When the Bi-doped Σ7(111) twist grain boundary in fcc Cu (most stable site, one solute atom per 1.16 nm²) is calculated with r²SCAN, the nearest Cu neighbor distance of the Bi solute is 2.50 angstrom, the Bader partial charge of the Bi impurity atom is 0.18 e and the atomic volume of the Bi solute (Voronoi) is 14.3 Å3.